niobium grain-boundary diffusion along the CSL Σ5 (210)[001] symmetric tilt boundary in face-centred cubic iridium | RPBE (remark: the same calculation in r2SCAN missed its lab check) | activation energy for migration of the Nb–vacancy pair on Ir sites along [001]: 1.74 eV | E_m of the Nb interstitial/interstitialcy along [001]: 1.84 eV | E_m of the Nb interstitial/interstitialcy along [1-20]: 2.15 eV